Compound; Symmetry; Case; Theory; net magnetic moment μ [Bohr magnetons per atom]
Cs2RbCoO3; P213; -; PBE+U; 0.57
vanadium germanide VGe3; Pm-3n, no. 223; +2.4% axial strain in the [111] direction; DFT-LDA; 0.33
nickel zinc titanium oxide NiZnTi2O6; R3, no. 146; -3% axial strain in the [1-100] direction; WC; 0.20
CeRhCd2In3 intermetallic; P-4m2, no. 115; -; DFT (PBE); 0.11